Simulation summary

According to DFT-PBE, sodium hydrogen selenate (NaHSeO4) (P21/c) has an average electron effective mass of 0.67 m_0.

At the DFT-r2SCAN level, a sheet of MgAl2H8 (+1.5% biaxial strain in its plane) shows a strain energy per atom of 0.652 meV atom⁻¹ and a mean in-plane stress (σxx + σyy)/2 (negative in compression) of 0.461 N/m.

According to AM05, trigonal kalsilite (AlKSiO4) has a calculated electronic band gap of 4.64 eV.

According to DFT-r2SCAN, Nb3TaSi3Ge (Pm) has a lattice parameter a of 5.038 Å, a lattice parameter b of 3.388 Å, a length of lattice vector c of 7.639 Å, a ρ of 7.852 g/cc, a mean nearest-neighbor separation of 2.585 Å and a β (conventional cell) of 90.04 deg.